Calculated properties

compound & space group & method & result \\
\hline
Fe2ScCl8 & Cm & r2SCAN+U+rVV10 & Curie-Weiss temperature θCW -2.4 K \\
Ca2Pd3AuIn2 & P3m1 & r²SCAN & shortest Pd–In distance 2.74 Å; shortest Au–In distance 2.84 Å; shortest Ca–Pd distance 2.96 Å \\
La2Pt4CuAl3 & P-4m2 & r²SCAN & reflectance trough wavelength 530 nm; reflectance at the dip 48 % \\
Ni14IrPt & Amm2 & r²SCAN & N(EF) with SOC 1.07 per eV per atom; spin-orbit-corrected cohesive energy E_coh 4.70 eV per atom \\